DFT results

With vdW-DF-cx, we obtain for 1T-PtSe2 (space group No. 164) (at a pressure of 3 GPa) a lowest zone-center optical phonon frequency (negative if imaginary) of 171.9 1/cm.
Calculations on NiV2 (space group No. 225) with GGA-PBE yield a lowest zone-center optical phonon frequency (negative if imaginary) of 213.9 1/cm.
Calculations on BaNa2S2 (space group No. 164) with GGA-PBEsol yield a lowest zone-center optical phonon frequency (negative if imaginary) of 103.0 1/cm, a mean clamped-ion dielectric constant of 4.175, a static refractive index n(0) averaged over directions of 2.043 and a birefringence (ne − no) of -0.057.
Calculations on zinc-blende AsGa (space group No. 216) (uniaxial strain ε = -3% along [001]) with Tersoff (force field) yield a lowest zone-center optical phonon frequency (negative if imaginary) of 347.9 1/cm.
With rigid-ion Morse (force field), we obtain for TiSiO4 (space group Cmmm) (-0.8% biaxial strain in the (010) plane) a lowest zone-center optical phonon frequency (negative if imaginary) of 92.46 1/cm.
Calculations on CoF4Mn (space group No. 65) with CHGNet 0.3.0 (machine-learned potential) yield a lowest zone-center optical phonon frequency (negative if imaginary) of 52.97 1/cm.
With LDA, we obtain for ordered Sn0.5Ge0.5S (space group No. 123) a lowest zone-center optical phonon frequency (negative if imaginary) of -144.4 1/cm.
Calculations on BaO6PbZr2 (space group No. 25) (-2% (001) biaxial strain) with GGA-PBEsol yield a lowest zone-center optical phonon frequency (negative if imaginary) of 50.11 1/cm, a mean clamped-ion dielectric constant of 5.446 and a static refractive index n(0) averaged over directions of 2.334.
With GGA-PBEsol, we obtain for LiPdSn2 (space group Fm-3m) a lowest zone-center optical phonon frequency (negative if imaginary) of 77.34 1/cm.
Calculations on KCuTiN2 (space group P-4m2) (+1% biaxial strain in the (001) plane, other dimensions held) with GGA-PBEsol yield a lowest zone-center optical phonon frequency (negative if imaginary) of 87.87 1/cm.
Calculations on pyrite-type MgTe2 (+1.5% (111) biaxial strain) with LDA yield a lowest zone-center optical phonon frequency (negative if imaginary) of 52.11 1/cm.
Calculations on Ga4N2PSb (space group No. 121) with PET-OMAD-S (machine-learned potential) yield a lowest zone-center optical phonon frequency (negative if imaginary) of 94.79 1/cm.